DFT results

When vacancy-trapped sulfur in wolfram (Im-3m) is calculated with PBEsol on rescaled r2SCAN geometries (remark: not checked against measurements), the log₁₀(N_vac/N_host) for a trapped S fraction of 0.5 at T = 100 °C is -96.6, the log₁₀(N_vac/N_host) for a trapped S fraction of 0.5 at T = 400 °C is -54.1 and the log₁₀(N_vac/N_host) for a trapped S fraction of 0.5 at T = 800 °C is -34.4.